{"formula": "Ba1 Hf1 O6 Sr1 Zr1", "sg": "Pmmm, no. 47", "xc": "PBE", "remark": "doubtful: the cell and its end members may not have kept one structure", "alloy formation enthalpy from the P4/mmm parent compounds Ba2HfZrO6 and Sr2HfZrO6 [meV atom⁻¹]": 1.252}